DFT results

formula; space group; functional; result; experiment
Cd2Sb2O7; Imma; r2SCAN; atomic volume 12.5 Å³/atom; -
CsNi3Ag5; P3; r2SCAN; formation enthalpy 0.09 eV per atom; -
NaAlTe2; Pmc2_1; r2SCAN; atomic volume 34.6 Å³/atom; -
W2MoN5; P6_3/mmc; r2SCAN; formation enthalpy -0.25 eV per atom; -
Lu2VO5; C2/m; r2SCAN+U; theoretical minimum direct energy gap 1.51 eV; -
NiFe2O4; C2/m; r2SCAN+U; crystallographic density D_x 5.44 g/cm^3; NiFe2O4 (inverse spinel, Fd-3m): density 5.37 g/cm³ (298 K, X-ray density)
GdNiO2; C2/m; HSE06; net spin moment 0.00 μB/atom; -
MnFeScRhO6; P3m1; r2SCAN+U, by a search for non-collinear orders; net moment μ_net with unconstrained spin directions 0.33 μB per formula unit; -
YBiIn2O6; Pmc2_1; r2SCAN+rVV10; atomic volume 13.2 Å³/atom; -
MoNi3As3; Pbam; r2SCAN; "crystallographic density D_x 8.26 g/cm^3; signed distance to the hull of all other phases (positive above) 38 meV per atom; E_coh per atom 4.30 eV per atom; total DOS at the Fermi energy 0.39 per eV per atom"; -
MgIrAs2Se6; Pca21; r2SCAN+rVV10; "crystallographic density D_x 6.54 g/cm^3; signed distance to the hull of all other phases (positive above) 92 meV per atom; E_coh per atom 3.61 eV per atom"; -
Th2C2Sb; C2/c; r2SCAN; bulk modulus K 94 GPa; -